Simulation summary

formula	system	method	remark	shortest O–Al distance between the molecule and the surface (O in the molecule, Al in the surface) [Å]	shortest H–O distance between the molecule and the surface (H in the molecule, O in the surface) [Å]	adsorption-induced elongation of the molecule's longest-stretched O-H bond [%]	total Bader charge of the adsorbed molecule [e]
a-Al2O3 (7.2 OH/nm²)	octylphosphonic acid adsorbed, surface cell area 2.22 nm²	r²SCAN+rVV10	includes a surface proton's move; one patch of a glass that a learned potential made; the slab has a lower form	1.85	1.37	13	-0.12